{"compound": "Cs3Rb3Cl3IBr2", "space_group": "Cmm2, orthorhombic", "method": "GGA-PBEsol", "static dielectric constant": 8.9}
{"compound": "Zn3STe2", "space_group": "F222, orthorhombic", "method": "GGA-PBE", "remark": "doubtful", "static dielectric constant": 11.8}
{"compound": "LuScY2O6", "space_group": "Cm, monoclinic", "method": "r²SCAN", "static dielectric constant": 27.9}
{"compound": "ordered NaBr0.25Cl0.75", "space_group": "Pm-3m, cubic", "method": "GGA-PBEsol", "static dielectric constant": 6.5}